Simulation summary

Cs2PbCl2IBr in Fmm2 by HSE => average volume per atom 43.9 Å^3/atom
tetragonal barium cobalt rhodium germanide BaCoRhGe2 (100) in I-4m2, No. 119, 6.1 Å film by optPBE-vdW (remark: doubtful: it includes the strain energy of another functional's geometry) => E_surf 1.19 J/m²
Y6GaAs2 in P-62m, (10-10) surface, 6.8 Å film by GGA-PBEsol => electron work function 3.00 eV
SrBeSbH in P3m1, (11-20) surface, 8.4 Å film by r2SCAN+D3(BJ)-ATM => CBM depth below vacuum 2.97 eV